Simulation summary

When a Ga atom (bonded to 4 O; 3.45 Å from the defect) at interstitial H (charge -1; as H on metal; nearest metals Ga at 1.5 Å, Ga at 2.9 Å, Ga at 2.9 Å, Ga at 3.0 Å and Ga at 3.0 Å) in amorphous Ga2O3 is calculated with r2SCAN (remark: not checked against measurements; a learned potential made the glass; usually not the lowest form at this charge; includes a lasting rearrangement of the glass; without the cell's charged background, about 0.2 eV higher per unit of positive charge; with the core hole its sign may differ), the initial-state Ga 1s core-level shift (CLS) from the mean Ga binding energy in the defect-free film is 0.11 eV and the change in the atom's initial-state Ga 1s binding energy on introducing the defect is -0.10 eV.

When a Ga atom (bonded to 4 O; 3.37 Å from the defect) at interstitial H (charge -1; as a hydroxyl; nearest metals Ga at 2.6 Å, Ga at 2.6 Å, Ga at 2.7 Å, Ga at 2.8 Å and Ga at 2.8 Å) in amorphous In-Ga oxide (In:Ga = 1:5) is calculated with r2SCAN (remark: not checked against measurements; a learned potential made the glass; metals trap two of the electrons, and in HSE06 such forms are almost never as stable as charge +1; includes a lasting rearrangement of the glass; without the cell's charged background, about 0.2 eV higher per unit of positive charge; with the core hole its sign may differ), the initial-state Ga 1s core-level shift (CLS) from the mean Ga binding energy in the defect-free film is -0.08 eV and the change in the atom's initial-state Ga 1s binding energy on introducing the defect is -0.04 eV.

When a Ga atom (bonded to 4 O; 3.99 Å from the defect) at interstitial H (charge +1; as a hydroxyl; nearest metals Zn at 2.4 Å, Zn at 2.5 Å, In at 2.6 Å, Ga at 2.9 Å and In at 3.0 Å) in amorphous InGaZnO4 (cooled at 3 K/ps) is calculated with r2SCAN (remark: not checked against measurements; a learned potential made the glass; includes a lasting rearrangement of the glass; without the cell's charged background, about 0.2 eV higher per unit of positive charge; with the core hole its sign may differ), the initial-state Ga 1s core-level shift (CLS) from the mean Ga binding energy in the defect-free film is -0.01 eV and the change in the atom's initial-state Ga 1s binding energy on introducing the defect is -0.02 eV.

When a Ga atom (bonded to 4 O; 2.49 Å from the defect) at interstitial H (charge +1; as a hydroxyl; nearest metals Ga at 2.4 Å, In at 2.5 Å, Ga at 2.5 Å, In at 2.5 Å and In at 2.6 Å) in indium gallium oxide (amorphous, 3 In per 1 Ga) is calculated with r2SCAN (remark: not checked against measurements; a learned potential made the glass; the structure isn't a minimum in HSE06; without the cell's charged background, about 0.2 eV higher per unit of positive charge; with the core hole its sign may differ), the initial-state Ga 1s core-level shift (CLS) from the mean Ga binding energy in the defect-free film is -0.07 eV and the change in the atom's initial-state Ga 1s binding energy on introducing the defect is 0.14 eV.